r2SCAN+rVV10 gives a Pca2_1 Hf$_{0.5}$Zr$_{0.5}$O$_2$ (010) slab in vacuum (6 cation layers) (polar axis c, Hf and Zr in alternate planes, with 2 H2O taken up on each face per 27 Å² cell) (remark: this method missed its lab check) a surface energy per unit area (mean of both faces, relative to the crystal and free H2O at 0 K) of -0.13 J m-2.
LDA on r2SCAN+rVV10 geometries predicts that a freestanding rutile-type GeO$_2$ (P42/mnm) nanosheet with (101) faces and a thickness of 6 cation layers (2×1 cell, with 2 NH3 taken up on each face per 46 Å² cell) (remark: not checked against measurements) has a surface energy per unit area (mean of both faces, relative to the crystal and free NH3 at 0 K) of 0.43 J m-2, an energy with respect to bulk rutile (P42/mnm) and gas-phase NH$_3$ at 0 K of 104.7 meV per cation and an adsorption energy per NH$_3$ relative to the bare film (negative if favorable) of -2.182 eV.
r2SCAN+rVV10 gives an unsupported 6-cation-layer HfO$_2$ (001) slab cleaved from the antipolar Pbca phase (indexed on a 10.0 × 5.2 × 5.0 Å cell, at -1.5% biaxial strain, bare) (remark: not checked against measurements; it may have no barrier to the lower form; only metastable) a surface energy per unit area (mean of both faces, relative to the equally strained crystal) of 2.26 J m-2, an excess energy over the strain-free bulk monoclinic polymorph (P21/c) of 643.2 meV per cation, an energy relative to the most stable structure found for this film of 41 meV per cation and an abs(E$_{vac}$(top face) − E$_{vac}$(bottom face)) of 0.00 eV.